{"formula": "Sc4Ir2Au", "sg": "#166", "xc": "GGA-PBEsol", "remark": "without LO-TO splitting", "highest zone-center phonon [cm-1]": 273}
{"formula": "LaCu4In", "sg": "#216", "case": "(001) in-plane biaxial strain of +2%, no out-of-plane cell relaxation", "xc": "r²SCAN", "remark": "without LO-TO splitting", "highest zone-center phonon [cm-1]": 192}
{"formula": "CaAl2Se4", "sg": "I-4", "xc": "HSE06", "remark": "without LO-TO splitting", "highest zone-center phonon [cm-1]": 395}
{"formula": "Cd5Hg3S8", "sg": "#156", "case": "(0001) biaxial strain, ε = -3%", "xc": "PET-MAD-S 1.6+D3(BJ) (machine-learned potential)", "remark": "without LO-TO splitting", "highest zone-center phonon [cm-1]": 322}
{"formula": "CdCuOS", "sg": "P4/nmm", "xc": "r²SCAN", "remark": "without LO-TO splitting", "highest zone-center phonon [cm-1]": 594}
{"formula": "Li2GeSe2Te", "sg": "Imm2", "xc": "r²SCAN", "remark": "without LO-TO splitting", "highest zone-center phonon [cm-1]": 361}
{"formula": "GaAsO4 (gallium arsenate)", "sg": "#20", "xc": "PET-OMAD-S (machine-learned potential)", "remark": "without LO-TO splitting", "highest zone-center phonon [cm-1]": 913}
{"formula": "WAs2 (tungsten diarsenide)", "sg": "#12", "case": "(001) biaxial strain, ε = +1%", "xc": "r²SCAN", "remark": "without LO-TO splitting", "highest zone-center phonon [cm-1]": 279}
{"formula": "Mg2AgGaTe4", "sg": "#121", "case": "+3% strain applied along the [001] axis", "xc": "HISS", "remark": "without LO-TO splitting", "highest zone-center phonon [cm-1]": 265}
{"formula": "Hf2RhNi", "sg": "#123", "xc": "PET-OMat-S (machine-learned potential)", "remark": "without LO-TO splitting", "highest zone-center phonon [cm-1]": 159}
{"formula": "CdZn3S3Te", "sg": "#8", "case": "uniaxial [100] strain of +3%, laterally clamped", "xc": "revPBE0", "remark": "without LO-TO splitting", "highest zone-center phonon [cm-1]": 283}
{"formula": "Al2In2N2PAs", "sg": "#25", "case": "(100) biaxial strain, ε = +2%", "xc": "r²SCAN", "remark": "without LO-TO splitting", "highest zone-center phonon [cm-1]": 521}
{"formula": "D019 WCo3", "sg": "P63/mmc", "case": "-2% uniaxial strain along [0001]", "xc": "EAM (force field)", "remark": "without LO-TO splitting", "highest zone-center phonon [cm-1]": 316}
{"formula": "B4PAs2Sb", "sg": "#160", "case": "(11-20) biaxial strain, ε = +1%", "xc": "GFN1-xTB (tight binding)", "remark": "without LO-TO splitting", "highest zone-center phonon [cm-1]": 747}
{"formula": "GdAuF6", "sg": "R-3", "xc": "HSE06", "remark": "doubtful: the cells may be in different spin or electronic states, so their differences needn't come from the stated change; without LO-TO splitting", "highest zone-center phonon [cm-1]": 587}
{"formula": "CdCN2 (cadmium cyanamide)", "sg": "#166", "xc": "r2SCAN+D3(BJ)", "remark": "without LO-TO splitting", "highest zone-center phonon [cm-1]": 2052}
{"formula": "NbCu4", "sg": "#87", "xc": "r²SCAN", "remark": "without LO-TO splitting", "highest zone-center phonon [cm-1]": 248}
{"formula": "TiPtNiZn", "sg": "I-4m2", "xc": "GGA-PBEsol", "remark": "without LO-TO splitting", "highest zone-center phonon [cm-1]": 280}
{"formula": "PtHgF6", "sg": "#148", "xc": "r²SCAN", "remark": "without LO-TO splitting", "highest zone-center phonon [cm-1]": 593}
{"formula": "CaRh2Zn2B", "sg": "P4/mmm", "xc": "HSE06", "remark": "without LO-TO splitting", "highest zone-center phonon [cm-1]": 555}
{"formula": "ZnIn2O4 (zinc indate)", "sg": "#160", "xc": "SevenNet-l3i5+D3(BJ) (machine-learned potential)", "remark": "without LO-TO splitting", "highest zone-center phonon [cm-1]": 605}
{"formula": "Cs3As (cesium arsenide)", "sg": "#225", "xc": "GGA-PBEsol", "remark": "without LO-TO splitting", "highest zone-center phonon [cm-1]": 81}
{"formula": "BeHg3S2Se2", "sg": "#42", "xc": "SevenNet-0+D3(BJ) (machine-learned potential)", "remark": "without LO-TO splitting", "highest zone-center phonon [cm-1]": 497}
{"formula": "TiCu2Al", "sg": "#10", "xc": "EAM (force field)", "remark": "without LO-TO splitting", "highest zone-center phonon [cm-1]": 340}